CH<sub>3</sub>CH<sub>2</sub>O/Rh(111) by rev-vdW-DF2 → d<sub>min</sub>(O–Rh), adsorbate O to surface Rh 2.13 angstrom, adsorbate C–H bond length 1.10 angstrom, d(C–C) in the adsorbate 1.51 angstrom, adsorbate C–O bond length 1.45 angstrom